Simulation summary

Calculations on NaSc₂TaC₂ [P6₃/mmc] with r2SCAN meta-GGA yield a bulk modulus of 72 GPa.
Calculations on Cu₃PS₄ [I-42m] with r²SCAN+rVV10 yield a formation energy of -0.37 eV per atom.